Computed values

1. wurtzite BN, 180° domain wall, (31-40) wall plane, array of kinks spaced 3.5 cells apart on an IDB*, wall moves as the kinks move: r2SCAN+rVV10 mean bond length dav of B away from the domain wall 1.563 Å, d_mean(B) at the domain wall 1.556 Å, mean B bond length at the transition state for domain-wall motion 1.554 Å